rev-vdW-DF2 predicts that the reaction SiCl2F* → SiCl2* + F* on Ru/Si-terminated CsCl-type RuSi(110) (remark: this method missed its lab check) has an activation energy (Ea) relative to the adsorbed reactant state of 1.10 eV.
rev-vdW-DF2 gives the reaction CpH* → (Cp)* + H* on Al-terminated γ-TiAl(110) (remark: this method missed its lab check) an activation energy (Ea) relative to the adsorbed reactant state of 0.67 eV and a transition-state energy referenced to the vapor-phase reactant of 0.02 eV.
r²SCAN+rVV10//rev-vdW-DF2 gives the reaction CN* → C* + N* on Mo(110) (remark: the same calculation in rev-vdW-DF2 missed its lab check) an activation energy (Ea) relative to the adsorbed reactant state of 1.51 eV.
rev-vdW-DF2 gives the reaction RuCl(CO)3* → Ru(CO)3* + Cl* on Al-terminated RuAl(100) (remark: this method missed its lab check) an activation energy (Ea) relative to the adsorbed reactant state of 0.14 eV.